Within hybrid DFT (HSE06), Li substituting for Na (site 2 of 3) in Na2PdO3 (space group C2/m) (1 in 12) (remark: doubtful: it includes the strain energy of another functional's geometry) is found to have a ΔE<sub>sub</sub> of -0.96 eV.
The point defect Rh<sub>Pt</sub> in Pt<sub>3</sub>In<sub>2</sub> (space group P6<sub>3</sub>/mmc) (1 out of 24) was studied in r2SCAN+rVV10 (remark: doubtful), where its ΔE<sub>sub</sub> equals 0.48 eV.